PtRhSr6 (P-31c) was studied in DFT (r2SCAN), where its states at the Fermi level equals 0.59 per eV per atom.

IrRh5Zr4 (C2/m) was studied in DFT (r2SCAN), where its states at the Fermi level equals 0.40 per eV per atom.

CoCrP2 (Pmn2_1) was studied in DFT (r2SCAN), where its states at the Fermi level equals 0.35 per eV per atom.

PtPd5Ti6 (Immm) was studied in DFT (r2SCAN), where its states at the Fermi level equals 0.79 per eV per atom.

Within DFT (r2SCAN), LaMg5Sn2 (Immm) is found to have a states at the Fermi level of 0.38 per eV per atom.

In2AuAg6 (C2/m) was studied in DFT (r2SCAN), where its states at the Fermi level equals 0.27 per eV per atom.

Within DFT (r2SCAN), Ba7Ga(BO3)6 (R-3) is found to have a states at the Fermi level of 0.39 per eV per atom.

GaPd2BaSb (P4/nmm) was studied in DFT (r2SCAN), where its states at the Fermi level equals 0.56 per eV per atom.